Simulation summary

| crystal | case | method | remark | band shift due to the defect at cation plane 7, relative to EF [eV] | band shift due to the defect at cation plane 8, relative to EF [eV] |
|---|---|---|---|---|---|
| capacitor at V = 0 (film: wurtzite Al0.67Sc0.33N (0001), both electrodes: TiN (111) with Ti termination) | 8 cation planes thick, ordered alloy with zigzag chains of the rarer cation, rock-salt TiN strained to fit the film, abrupt single-domain model, polarized from bottom to top, with one added H atom in the layer of cation plane 5 from the bottom, one per 55 Å², neutral cell, planes counted from the interface that the polarization points away from | r²SCAN+rVV10 | not checked against measurements; the electrode is strained by up to 5.6% | -0.37 | -0.18 |